Computed values

FeCo in Fd-3m, dilute Ge solute by r2SCAN => heat of solution of Ge -0.14 eV, heat of solution of Ge at saturation 0.27 eV, change of volume by one atom of Ge 1.7 Å³
Hf4BN3 in Pm-3m, dilute Ge dopant by r2SCAN => heat of solution of Ge 2.08 eV, heat of solution of Ge at saturation 3.61 eV, change of volume by one atom of Ge 15.9 Å³
Co3NiSi8 in Pm-3m, dilute Ge dopant by r2SCAN => heat of solution of Ge 0.46 eV, heat of solution of Ge at saturation 0.46 eV, change of volume by one atom of Ge 2.8 Å³
rock-salt ZrN in Fm-3m, dilute Ge solute by PBEsol => heat of solution of Ge 2.49 eV, heat of solution of Ge at saturation 2.49 eV, change of volume by one atom of Ge 1.1 Å³
V5Co in Cmmm, dilute Ge dopant by r2SCAN => heat of solution of Ge -1.12 eV, heat of solution of Ge at saturation 0.52 eV, change of volume by one atom of Ge 5.0 Å³
tetragonal WSi2 in I4/mmm, dilute Ge dopant by r2SCAN => heat of solution of Ge 0.35 eV, heat of solution of Ge at saturation 0.35 eV, change of volume by one atom of Ge 2.5 Å³
Ta4SiC2 in Cmcm, dilute Ge dopant by r2SCAN => heat of solution of Ge 0.34 eV, heat of solution of Ge at saturation 0.34 eV, change of volume by one atom of Ge 1.9 Å³
γ-Nb4N3 in I4/mmm, dilute Ge solute by r2SCAN => heat of solution of Ge 2.45 eV, heat of solution of Ge at saturation 3.13 eV, change of volume by one atom of Ge 5.8 Å³
D03 Ta3W in Fm-3m, dilute Ge dopant by r2SCAN => heat of solution of Ge -0.42 eV, heat of solution of Ge at saturation 0.86 eV, change of volume by one atom of Ge -2.8 Å³, binding energy of Ge with a vacancy 0.55 eV
Zr5BN4 in I4/m, dilute Ge solute by r2SCAN => heat of solution of Ge 1.76 eV, heat of solution of Ge at saturation 3.67 eV, change of volume by one atom of Ge 15.7 Å³
Co4Ir3 in Immm, dilute Ge dopant by r2SCAN => heat of solution of Ge -0.35 eV, heat of solution of Ge at saturation 0.32 eV, change of volume by one atom of Ge 0.3 Å³
Hf6CN2 in P-31m, dilute Ge dopant by r2SCAN => heat of solution of Ge 0.73 eV, heat of solution of Ge at saturation 2.65 eV, change of volume by one atom of Ge 12.4 Å³
Ta2SiC in P6_3/mmc, dilute Ge dopant by r2SCAN => heat of solution of Ge -0.04 eV, heat of solution of Ge at saturation -0.04 eV, change of volume by one atom of Ge 1.3 Å³
HfTi5C5 in C2/m, dilute Ge dopant by r2SCAN => heat of solution of Ge 1.32 eV, heat of solution of Ge at saturation 2.80 eV, change of volume by one atom of Ge 13.7 Å³
Nb2C in P-3m1, dilute Ge dopant by r2SCAN => heat of solution of Ge 2.29 eV, heat of solution of Ge at saturation 3.65 eV, change of volume by one atom of Ge 12.0 Å³